First-principles data

Ru(0001), with a quarter layer of O in hcp hollows (2×2), surface Ru atom (bonded to O and 9 Ru, and to N of the adsorbate; 0.9 Å below the adsorbate-free surface's top heavy atom; one of 2 alike) beside intact adsorbed Hf(NEtMe)4, coverage 0.57 per nm² by PBEsol ΔSCF on r²SCAN+rVV10 geometries (remark: its lab check passed, but had no case like this) -> Ru 3d5/2 core-level binding energy relative to EF (calibrated against one experimental peak) 280.14 eV, Ru 3d5/2 BE shift from the substrate signal 0.14 eV